When As1 C2 Se1 Ti4 (P-6m2, #187) is calculated with PBEsol, the DOS near EF (about ±0.2 eV) is 0.455 states/eV per atom.
We ran LDA on Hf2 Ir1 Mn3 (R-3m, #166) (ferromagnetic alignment) and found that its DOS near EF (about ±0.2 eV) is 1.439 states/eV per atom and its maximum local spin moment is 0.000 μB.
We ran r2SCAN on Ta1 W3 (Immm, #71) (+1.5% (100) biaxial strain) and found that its DOS near EF (about ±0.2 eV) is 0.373 states/eV per atom, its average vF is 7.504 10⁵ m/s, its strain energy per atom is 11.97 meV atom⁻¹ and its average in-plane normal stress (+ tensile, − compressive) is 7.648 GPa.
We ran r2SCAN+D3(BJ) on 1T''-VTe2 (C2/m, #12) (-1% (010) biaxial strain) and found that its DOS near EF (about ±0.2 eV) is 0.484 states/eV per atom, its strain energy per atom is 1.367 meV atom⁻¹ and its average in-plane normal stress (+ tensile, − compressive) is -0.935 GPa.
When YCuO3 (Pm-3m) is calculated with PBEsol+SOC, the DOS near EF (about ±0.2 eV) is 0.204 states/eV per atom.
We ran HSE06 on Ag2 Ca1 Si2 (I4/mmm, #139) (+2.4% (100) biaxial strain) and found that its DOS near EF (about ±0.2 eV) is 0.256 states/eV per atom, its strain energy per atom is 10.76 meV atom⁻¹ and its average in-plane normal stress (+ tensile, − compressive) is 3.500 GPa.
When PuNi5 (P6/mmm) is calculated with LDA, the DOS near EF (about ±0.2 eV) is 2.391 states/eV per atom, the degree of spin polarisation around EF is 79.23 % and the maximum local spin moment is 4.316 μB.
We ran HSE06 on Se1 Sn1 (P63/mmc, #194) and found that its DOS near EF (about ±0.2 eV) is 0.151 states/eV per atom and its average vF is 7.069 10⁵ m/s.
We ran r2SCAN on C1 V2 (P-3m1, #164) (-2% (11-20) biaxial strain) (remark: doubtful: the average over energy may be far from the value at the Fermi level itself, and can even change the other way) and found that its DOS near EF (about ±0.2 eV) is 0.410 states/eV per atom.
We ran r2SCAN+rVV10 on Fe1 Ir1 Ta2 V4 (Pm, #6) and found that its DOS near EF (about ±0.2 eV) is 0.628 states/eV per atom.
We ran PBEsol on Fe5 Si1 (P-3m1, #164) (+1% (0001) biaxial strain) and found that its DOS near EF (about ±0.2 eV) is 0.766 states/eV per atom, its degree of spin polarisation around EF is -21.82 %, its maximum local spin moment is 2.335 μB, its MCA energy (positive for easy-axis anisotropy) is -0.012 meV atom⁻¹, its MAE per unit volume (positive for easy-axis anisotropy) is -0.178 MJ/m³ and its orbital moment of the most magnetic element is 0.039 μB.
We ran PBEsol on epsilon-Cu3Sn (Pmmn, #59) and found that its DOS near EF (about ±0.2 eV) is 0.265 states/eV per atom.